Calculated properties

1. defect chalcopyrite ZnGa2S4 [I-4]: r2SCAN formation energy from the elements -0.9 eV per atom
2. rutile-type osmium dioxide: HSE06+D3 formation energy from the elements -0.9 eV per atom; vs measured: formation enthalpy -70.4 kcal/mol (298 K)
3. filled skutterudite Fe4LaSb12: r2SCAN formation energy from the elements -0.1 eV per atom
4. B2 AlPd [Pm-3m]: MS2 formation energy from the elements -0.9 eV per atom; vs measured: AlPd (phase not stated): formation enthalpy -185 kJ/mol
5. Nb4Ba5O15 [P-3m1]: MS2 formation energy from the elements -3.0 eV per atom
6. AuCu3-type In3Yb: RPBE formation energy from the elements -0.3 eV per atom
7. columbite-type nickel niobate: B3LYP formation energy from the elements -2.6 eV per atom
8. tetragonal gadolinium dicarbide: r2SCAN formation energy from the elements -0.3 eV per atom; vs measured: formation enthalpy -25 kcal/mol (298 K)